crystal & symmetry & functional & density of states within about 0.2 eV of the Fermi level [states/eV per atom] \\
\hline
ZrPdIn & Cmcm & LDA & 0.646 \\